Simulation summary

| compound | case | functional | remark | stable charge with the Fermi level at the VBM of amorphous InGaZnO4 [e] | stable charge with the Fermi level at the CBM of amorphous InGaZnO4 [e] |
|---|---|---|---|---|---|
| near-interface W_Ga with added F in a-SiO2/a-InGaZnO4 (model 2) | 2.5 angstroms inside the InGaZnO4 (amorphous) from interface 1 | TASK | one site in one model; shallow levels aren't counted; includes a wider rearrangement of the stack | 2 | 1 |
| N_O-F complex near the a-Al2O3/a-InGaZnO4 interface | 6.5 angstroms inside the InGaZnO4 (amorphous) from interface 1 | DFT-HSE06 | one site in one model; shallow levels aren't counted; includes a wider rearrangement of the stack; its depth differs with its charge | 4 | -2 |